Crystal; Space group; System; Method; Remark; Result
beta-Ga2O3; C2/m; C on O's site next to Sn on Ga's site, in its lowest form at each charge; HSE06; "its two charges lie on unlike sites or axes; not checked against measurements"; "(+/−) charge transition level above the VBM 3.17 eV; pressure coefficient of the (+1/-1) charge transition level with respect to the valence band edge 16 meV/GPa; d(EC − ET)/dp, +1/-1 level 30 meV/GPa"
bixbyite In2O3; Ia-3; Sn on In's site next to interstitial O, charge 0, spin 1/2, on the In site with 6 O at a mean 2.19 Å, about C1 symmetry, nucleus: Sn with 7 O at 2.04 to 2.22 Å, part of the defect, 2.04 Å from the atom with the most spin; r2SCAN on HSE06 geometries; "this charge is never the stable one; the isotropic part lacks core polarization"; "isotropic ¹¹⁹Sn hyperfine coupling constant A_iso 267 MHz; anisotropic ¹¹⁹Sn hyperfine coupling constant b (A∥ = a + 2b) 7.28 MHz"
a-GaZnO (Ga:Zn = 1:1); -; "Ga atom (bonded to 5 O; 3.38 Å from the defect) at an O vacancy holding two H (charge 0; as two H on metals; the missing O was bonded to 2 Ga and 1 Zn; nearest metals Ga at 1.7 Å, Ga at 2.0 Å, Zn at 2.4 Å, Zn at 3.0 Å and Zn at 3.3 Å)"; r2SCAN; "not checked against measurements; a learned potential made the glass; with the core hole its sign may differ"; "Ga 1s XPS binding energy shift (initial-state approximation) referenced to the mean of all Ga sites in the defect-free film -0.47 eV; defect-induced initial-state shift in the Ga 1s binding energy of the same atom -0.26 eV"
the reaction SiClCH3* → CH3* + SiCl* on Mo/Si-terminated tetragonal MoSi2(110); -; -; optB88-vdW//rev-vdW-DF2; not checked against measurements; ΔrE for separately adsorbed species 0.56 eV
vtms adsorbed on Al/Cu-terminated θ-CuAl2(101); -; vtms: vinyltrimethylsilane, SiC5H12; rev-vdW-DF2; this method missed its lab check; "binding energy to the surface (negative if bound) -0.89 eV; formation energy relative to CH₄(g), SiH₄(g) and H₂(g) 2.25 eV"
AsB; #216; under a constant hydrostatic tension of 2 GPa, in tension along [100], other stresses relaxed, stress and strain counted from the hydrostatic state; r2SCAN; -; "dilatation at 1% applied strain in tension 0.7 %; dilatation at 2.5% applied strain in tension 1.7 %; dilatation at 5% applied strain in tension 3.6 %; dilatation at 7.5% applied strain in tension 5.5 %; dilatation at 10% applied strain in tension 7.7 %; dilatation at 12.5% applied strain in tension 9.9 %"
3C-SiC; F-43m; S on Si's site next to a vacancy of Si, in the lowest form on its migration path; r2SCAN; not checked against measurements; "lowest eigenvalue of the elastic dipole tensor in charge state 0 (positive for lattice expansion) -7.3 eV; middle principal value of the elastic dipole tensor Pij at q = 0 (positive = expands the crystal) -3.2 eV; highest principal component of the elastic dipole tensor, P_max (charge state 0, positive for expansion of the host) 2.6 eV"
α-Al₂O₃(0001) surface without adsorbates; -; band of the Al-O stretch of O bonded to Al and Hf (one mode per cell) at the reacting site after the step HfCl3* → HfCl2* + Cl* (earlier: HfCl4 dissociates at its bond to Cl), 1.4 nm² cell; PBEsol; "not checked against measurements; other bonds also changed, which the equation doesn't show; the product may have lower forms; less sure, as it couples to atoms that were held; rough, from few k-points"; in-plane IR intensity per cell (x + y) 450 km/mol
monoclinic HfO₂; -; Sr substituting for Hf adjacent to Nb substituting for Hf (SrHf–NbHf), charge -2, spin 1/2, about C1 symmetry, nucleus: O with 3 Hf at 2.06 to 2.31 Å and 1 Nb at 2.32 Å, 2.32 Å from the atom with the most spin; HSE06; -; "a_iso(¹⁷O) -0.54 MHz; A_dip(¹⁷O) (A∥ = A_iso + 2A_dip) -2.83 MHz; Voronoi spin population of the atom 0.027 electrons; spin-up minus spin-down p occupation in the atom's PAW sphere 0.004 electrons"
CuAu-I ordered InGaAs2; P-4m2; Be on Ga's site next to Si on In's site, In and Ga in alternate (001) planes (the real alloy is mostly random), charge 0, C1 symmetry, atom: the defect's Si, with 4 As as neighbours; r2SCAN; -; "maximum eigenvalue of the atom's 3×3 on-site Hessian block (all other atoms frozen) 11.2 eV/Å²; on-site force constant along the intermediate principal axis (all other atoms fixed) 10.7 eV/Å²; minimum principal value of the onsite force-constant tensor Φii (all other atoms clamped) 10.4 eV/Å²"
2×1-reconstructed Si(001) with all other surface sites terminated by H; -; "reaction SnH3* + H* → SnH2* + H2(g) (elimination from an adsorbed fragment; the group's H leaves with the other site's H) at the two atoms of one dimer (Si-SnH3 and Si-H), 2.36 nm² cell"; transition-state theory on RPBE//r2SCAN+rVV10; not checked against measurements; "log₁₀[k(400 °C)/s⁻¹] for the barrier-crossing step 0.0; log₁₀[k(600 °C)/s⁻¹] for the barrier-crossing step 3.3; log₁₀[k(800 °C)/s⁻¹] for the barrier-crossing step 5.4; log₁₀[k(1000 °C)/s⁻¹] for the barrier-crossing step 6.8"
a-InZnO (In:Zn = 1:3); -; Zn atom (bonded to 4 O at 1.93 to 2.03 Å), defect-free, quenched sample 6; HSE06 on r2SCAN geometries; "such values missed their lab check; a learned potential made the glass"; C_Q(⁶⁷Zn) 25.3 MHz